DFT results

rigid-ion Morse (force field) predicts that BaCa2O3 (Immm) has a mean atomic volume of 15.9 Å³/atom.